Calculated properties

amorphous indium gallium zinc oxide with an atomic ratio of In:Ga:Zn = 2:1:2, Ga atom (bonded to 4 O; 3.34 Å from the defect) at an O vacancy holding two H (charge 0; as two H on metals; the missing O was bonded to 3 In and 1 Ga; nearest metals Ga at 1.9 Å, In at 2.3 Å, In at 2.6 Å, In at 2.6 Å and Ga at 3.3 Å) by DFT (r2SCAN) (remark: such values missed their lab check; a learned potential made the glass; the sign means little, as η is near 1) → NQCC C_Q for Ga-71 -20.6 MHz, EFG asymmetry parameter η 0.94
amorphous indium gallium zinc oxide with an atomic ratio of In:Ga:Zn = 1:3:6, O atom (bonded to 1 In, 1 Ga and 1 Zn; 1.69 Å from the defect) at interstitial H (charge -1; as a hydroxyl; nearest metals Ga at 2.3 Å, Zn at 2.4 Å, Zn at 2.7 Å, Zn at 2.8 Å and In at 3.0 Å) by HSE06 on r2SCAN geometries (remark: such values missed their lab check; a learned potential made the glass; metals trap two of the electrons, and in HSE06 such forms are almost never as stable as charge +1) → ¹⁷O C_Q 2.99 MHz
amorphous Ta2O5, reaction Ta-O + H2 → Ta-H + H-O of one molecule with one Ta-O bond, at one 1.92 Å bond picked for a low transition state, with the attacked Ta bonded to 5 O, and the leaving O to 2 Ta at an angle of 132° to the bond by r2SCAN+rVV10 (remark: this method missed its lab check on reaction energies; a learned potential made the glass; the search is unsure in glasses with a metal; reducing the cations instead may be far more favourable; the attacked bond doesn't fully break) → Gibbs free energy of reaction at 25 °C with each gas at 1 bar 0.99 eV, Gibbs free energy of reaction at 400 °C with each gas at 1 bar 1.46 eV, Gibbs free energy of reaction at 900 °C with each gas at 1 bar 2.09 eV
baddeleyite-type hafnia, nearest-neighbor $\mathrm{N_{O}}$–$\mathrm{H_{i}}$ pair, O site with 3 Hf ligands, mean bond length 2.08 Å, net spin moment 1 μB when the charge is +3 and 0 μB when it is +2, metastable geometry at charge +3 by DD-r2SCAN + one-dimensional multiphonon theory with HSE06 coupling (remark: it has rearranged away from the named sites; one charge is never the lowest (negative U); the pair isn't bound at some charges; the carrier changes its orbital on the way; the host also self-traps holes; from an extrapolated curve; the repulsion is overstated; such values missed their lab check badly, and real capture can be far faster) → direct MPE hole capture cross section at room temperature (initial charge +2) 7.9e-20 cm²
amorphous SiO2 with 4.1 OH per nm², reaction O-H* + HfI4 → O-HfI3* + HI at a full inhibitor layer of (dimethylamino)trimethylsilane (bound by SiMe3(NMe2) + H* → SiC3H9* + C2H7N; 2.8 per nm²), 1.45 nm² cell, gas at 10 Pa by transition-state theory on r2SCAN+rVV10 (remark: not checked against measurements; an unconfirmed saddle; one patch of a glass that a learned potential made; the slab has a lower form; with estimated vibrations) → Arrhenius activation energy of the reaction from the adsorbed state at 250 °C 1.83 eV, base-10 logarithm of the Arrhenius A factor for reaction from the adsorbed precursor state in s⁻¹ at 250 °C 13.0, base-10 logarithm of the unimolecular rate constant from the adsorbed state in s⁻¹ at 250 °C -4.7, log10 of the back-reaction rate constant in s⁻¹ at 250 °C 9.5, base-10 logarithm of the reactive sticking coefficient, 250 °C -19.3
ordered Ga$_{0.125}$Al$_{0.875}$N in Cm, No. 8, $\mathrm{Cl_{i}}$, chemically ordered alloy, elemental reservoirs (Δμ$_i$ = 0 for all species) by r2SCAN with HSE06 band edges (remark: a lower state may be missing; not checked against measurements) → formation energy with the Fermi level at midgap 6.75 eV, equilibrium charge state for a mid-gap Fermi level 1 e
amorphous InGaZnO4 with 6.9 OH per nm², reaction C4H9S* + H* → BuSH at a full inhibitor layer of butanethiol (bound by BuSH + OH* → C4H9S* + H2O; 5.2 per nm²), 1.16 nm² cell by transition-state theory on HSE06-D3(BJ)//r2SCAN+rVV10 (remark: r2SCAN+rVV10 missed its lab check on layers' densities and losses; one patch of a glass that a learned potential made; the loss may only thin the layer; the slab has a lower form) → log10 of the site-normalized net reaction rate in s⁻¹ at 150 °C, with competing channels neglected -6.4, log10 of the site-normalized net reaction rate in s⁻¹ at 250 °C, with competing channels neglected -1.8, log10 of the site-normalized net reaction rate in s⁻¹ at 350 °C, with competing channels neglected 1.4, log10 of the site-normalized net reaction rate in s⁻¹ at 450 °C, with competing channels neglected 3.4
germanium in Fd$\bar{3}$m, No. 227, C_Ge at the ESF on the (111) plane, q = 0, with respect to the same defect in the bulk by HSE06 on r2SCAN geometries (VASP) (remark: not checked against measurements) → segregation energy in a cubic-stacked layer 1.2 Å from the fault centre -0.002 eV, E$_{site}$ at d = 2.0 Å from the fault center (hexagonal layer) 0.029 eV, segregation energy in a cubic-stacked layer 5.3 Å from the fault centre -0.009 eV
gas-phase reaction Rh(thd)3 → Rh(thd)2 + thd, thd: 2,2,6,6-tetramethyl-3,5-heptanedionato by a collision-limit estimate on PBE0-D3(BJ) (remark: not checked against measurements) → log10 of the upper limit to the high-pressure-limit rate constant (s⁻¹) at 200 °C -10.1, log10 of the upper limit to the high-pressure-limit rate constant (s⁻¹) at 300 °C -4.3, log10 of the upper limit to the high-pressure-limit rate constant (s⁻¹) at 400 °C -0.2
Cp adsorbed on Al-terminated θ-CuAl2(001) by RPBE//rev-vdW-DF2 (remark: the same calculation in rev-vdW-DF2 missed its lab check) → formation energy with CH$_4$(g) and H$_2$(g) as reference states 6.26 eV
CH3Cl adsorbed on Ir(111) by optB88-vdW//rev-vdW-DF2 (remark: the same calculation in rev-vdW-DF2 missed its lab check on binding energies) → free energy of adsorption with harmonic vibrational contributions at 200 °C and 10 Pa 0.52 eV, free energy of adsorption with harmonic vibrational contributions at 300 °C and 10 Pa 0.74 eV, free energy of adsorption with harmonic vibrational contributions at 400 °C and 10 Pa 0.96 eV
O vacancy close to the GaN(0001)/Al$_2$O$_3$ interface, 2.9 Å deep in a-Al$_2$O$_3$ on N-face GaN (000$\bar{1}$), interface 2, 3 Al neighbours by hybrid DFT (HSE06) (remark: one site in one model; includes a wider rearrangement of the stack; a lower structure may be missing; this method missed its lab check; includes rebonding) → configuration-coordinate difference ΔQ between the +2 and 0 charge states 17.2 amu^½ Å
Si0.5Ge0.5(100)-(2×1), with one H on each dimer atom, reaction Si-H* + TiCl4 → Si-TiCl3* + HCl (ligand exchange on a hydrogen-ended surface), 1.22 nm² cell by HSE06-D3(BJ)//r2SCAN+rVV10 with a ωB97M-V cluster correction (remark: not checked against measurements; one random arrangement of the alloy) → adsorption energy prior to reaction, negative for binding -0.56 eV, net reaction energy including product desorption, from separated reactants to separated products 0.80 eV, E(adsorbed products) − E(separated reactants), before desorption 0.60 eV, desorption energy E$_{des}$ (gaseous product) 0.21 eV
3-atom tungsten cluster on the (0001) surface of titanium, most stable cluster geometry obtained, surface reaction not included by r2SCAN+rVV10 (remark: this method missed its lab check; rests on an intact structure that is metastable against reacting with the surface; the slab's magnetism may be an artefact) → E$_b$ = [n E$_{adatom}$/slab − E$_{cluster}$/slab − (n − 1) E$_{slab}$]/n 0.96 eV, adatom detachment energy (one atom, final state an isolated adatom) 1.79 eV, E/atom above the bulk metal 1.91 eV, average binding energy per atom of the supported cluster, free-atom reference (positive = bound) 6.44 eV
alpha-aluminum oxide in R$\bar{3}$c, No. 167, $\mathrm{Ir_{i}}$, total magnetization (μB): 0 for q = +3, 1 for q = +2, metastable minimum for q = +3 by DD-r2SCAN + one-dimensional multiphonon theory with HSE06 coupling (remark: the same atoms are lower as another defect; the carrier changes its orbital on the way; from an extrapolated curve; other routes probably dominate; such values missed their lab check badly, and real capture can be far faster) → direct multiphonon-emission cross section for conduction-band electron capture at room temperature, q = +3 1.1e-20 cm²
H/Si(100)-(2×1) (1 ML, one H per dimer atom), Cl atom (bonded to Si of the surface) of reacted GeCl4 (split into Cl3Ge (on Si) and Cl (on Si)), surface concentration Γ = 0.85 nm⁻² by r2SCAN ΔSCF on r2SCAN+rVV10 geometries (remark: not checked against measurements; other products may be lower) → E$_B$(Cl 2p3/2) − E$_B$(Cl 2p3/2, Cl bonded to Ge in GeCl$_4$ gas) -2.65 eV, initial-state contribution to the Cl 2p3/2 core-level shift relative to Cl bonded to Ge in gas-phase GeCl$_4$ -0.83 eV, screening term in ΔE$_B$(Cl 2p3/2) relative to Ge-bound Cl in GeCl$_4$(g) -1.82 eV
GaN (wurtzite), Gd content 16.7% of cation sites, uniform switching path through layered-hexagonal, (0001) film, ε$_{biax}$ = -2%, one quasirandom Ga$_{40}$Gd$_8$N$_{48}$ cell by r2SCAN+rVV10 → spontaneous polarization P$_s$ (half the switched charge along c) 130.0 μC/cm2, mean distance moved by the anions relative to the cations 1.343 Å, anion effective charge Z$_{eff}$ averaged over its displacement -2.91 e
RuSb in Pnma, No. 62, after r2SCAN structural relaxation, unit cell with b < a < c by PBEsol + Boltzmann transport with a constant mean free path (remark: the same calculation in r2SCAN missed its lab check) → single-band carrier concentration at 295 K from the absolute value of the mean R$_H$ 3.74 ×10²² cm⁻³, Hall-effect mobility at 295 K per nm of carrier mean free path 1.36 cm² V⁻¹ s⁻¹
gaseous AlH(AsH3)⁻, doublet, rearranged, anion of: (arsine)hydridoaluminium by ωB97X-D3(BJ) → q$_{Hirshfeld}$(Al) -0.13 e, Hirshfeld spin on Al 0.80
gaseous CH2CCCCH2, at 10 Pa with 100 Pa N$_2$ as the bath gas by unimolecular rate theory on r2SCAN-D4//PBE0-D3(BJ) (remark: the same calculation in ωB97M-V missed its lab check on main-group rates; faster routes may be missing) → upper-limit log10 k$_{tot}$ (k$_{tot}$ in s⁻¹), single-step unimolecular dissociation, all channels, 100 °C -29.3, upper-limit log10 k$_{tot}$ (k$_{tot}$ in s⁻¹), single-step unimolecular dissociation, all channels, 200 °C -19.5, upper-limit log10 k$_{tot}$ (k$_{tot}$ in s⁻¹), single-step unimolecular dissociation, all channels, 300 °C -13.0, upper-limit log10 k$_{tot}$ (k$_{tot}$ in s⁻¹), single-step unimolecular dissociation, all channels, 400 °C -8.5, T at which k$_{uni}$,max = 0.01 s⁻¹ (upper bound, all one-step unimolecular decomposition channels) 630 °C
gaseous Ir(CNMe)⁺, triplet, cation of: (methyl isocyanide)iridium by ωB97X-D3(BJ) → E$_{ZPE}$ 1.309 eV, harmonic frequency of the softest vibrational mode 156 cm-1, highest vibrational frequency in the harmonic approximation 3195 cm-1
amorphous indium zinc oxide with an atomic In:Zn ratio of 1:1, O atom (bonded to 3 In at 2.03 to 2.11 Å), pristine structure from quench run 4 by r2SCAN with semicore states (remark: such values missed their lab check; a learned potential made the glass) → ¹⁷O C_Q 5.02 MHz
amorphous Ga2O3, Ga atom (neighbours O at 1.84, 1.98, 1.98 and 2.01 Å; H at 1.60 Å; nearest metal Ga at 2.92 Å; 1.6 Å from the defect) at an O vacancy holding two H (charge 0; as two H on metals; the missing O was bonded to 3 Ga; nearest metals Ga at 1.6 Å, Ga at 1.8 Å, Ga at 2.7 Å, Ga at 2.8 Å and Ga at 3.4 Å) by DFT (r2SCAN) (remark: such values missed their lab check; a learned potential made the glass) → NQCC C_Q for Ga-71 4.6 MHz, EFG asymmetry parameter η 0.71
pristine AlN(10$\bar{1}$0), C atom (bonded to O, and to Al of the surface) of intact adsorbed CO, surface concentration Γ = 1.08 nm⁻² by r2SCAN ΔSCF on r2SCAN+rVV10 geometries (remark: not checked against measurements) → initial-state contribution to the C 1s core-level shift relative to C bonded to O in gas-phase CO 1.05 eV
titanium trialuminide in I4/mmm, No. 139, $\mathrm{Mg_{Al}}$, energetically preferred site among the inequivalent ones by PBEsol on r2SCAN geometries (remark: not checked against measurements) → defect formation energy of dissolved Mg, chemical potentials fixed by bulk Mg and bulk Al 1.02 eV
bare W(110) slab, reaction HfCp(NMe2)3 → Hf(C5H5)(NMe2)2* + NMe2* (HfCp(NMe2)3 = (cyclopentadienyl)tris(dimethylamido)hafnium) at a full inhibitor layer of methanesulfonic acid (bound by MeSO3H → CH3SO3* + ½ H2; 6.1 per nm²), less one molecule per cell,, simulation cell cross-section 1.48 nm² by rev-vdW-DF2//r2SCAN+rVV10 (remark: not checked against measurements; a lower path may exist; from a constrained structure, not a true saddle; the inhibitors move aside, over an unknown barrier) → apparent activation energy relative to the separated reactants 5.59 eV, transition-state energy relative to the adsorbed state 6.30 eV, increase in TS energy caused by the inhibitor, relative to the uninhibited surface, each at its best site 7.97 eV
an isolated pair of neutral Ti and Se atoms, lowest electronic state found, relative to the separate atoms by scalar-relativistic CCSD(T) (remark: not checked against measurements) → potential energy of interaction with the atoms 1.3 Å apart 30.59 eV, potential energy of interaction with the atoms 1.4 Å apart 18.66 eV, potential energy of interaction with the atoms 1.5 Å apart 10.51 eV, potential energy of interaction with the atoms 1.6 Å apart 5.070 eV, potential energy of interaction with the atoms 1.8 Å apart -0.801 eV, potential energy of interaction with the atoms 2 Å apart -3.189 eV
α-In$_2$Se$_3$-structured Ga$_2$Se$_3$ single layer, uniform polarization reversal at fixed lattice by DFT-PBEsol (remark: not checked against measurements) → switching barrier 81.69 meV per 5-atom cell
single Zn atom on freestanding monolayer 1H-TaS$_2$ with a V_Ta defect by rev-vdW-DF2 (remark: the same calculation in r2SCAN+rVV10 missed its lab check) → binding energy at the global-minimum site with respect to the free atom, positive if bound 3.15 eV, relative energy of the permeation transition state (reference: isolated atom) -2.28 eV, E$_f$ at the lowest-energy site (μ_Zn = bulk Zn) -2.04 eV, energy relative to bulk Zn at the transition state for passing through -1.18 eV, energy of the lowest-energy site referenced to the adatom on the pristine sheet -2.36 eV, ΔE$_{TS}$ for passing through the sheet (ref. adatom on pristine sheet) -1.49 eV
boron nitride in F$\bar{4}$3m, No. 216, under uniaxial tension along [111], all other stress components relaxed by DFT (r2SCAN) → interatomic distance of the most elongated B-N neighbor pair at 9.5% strain in tension 1.776 Å, interatomic distance of the most elongated B-N neighbor pair at 10% strain in tension 1.793 Å, interatomic distance of the most elongated B-N neighbor pair at 10.6% strain in tension 1.817 Å, interatomic distance of the most elongated B-N neighbor pair at 11.2% strain in tension 1.843 Å, interatomic distance of the most elongated B-N neighbor pair at 12.5% strain in tension 1.937 Å
reaction SiH$_3$SiHSiH$_3$* → SiH$_3$SiH* + SiH$_3$* on Si-terminated IrSi(011) (axes b < a < c) by optB88-vdW//rev-vdW-DF2 (remark: the same calculation in rev-vdW-DF2 missed its lab check; an adsorbate has partly split) → forward activation barrier from the adsorbed reactant 0.62 eV
a Ga dangling bond (backed by three N) with Si in place of the Ga near the interface of Si3N4 on the polar faces of GaN, 0.6 Å into the GaN from interface 1, the Ga face, (0001), of GaN against Si3N4 by HISS (remark: one site in one model; the defect moves or rebonds away from this site; a nearby site is lower; its depth differs with its charge; a hybrid's energy for a metal is a doubtful reference; not checked against measurements) → passivation reaction energy (negative if exothermic) exchanging atoms with Si and α-Ga (Fermi level at mid-gap of GaN) -0.50 eV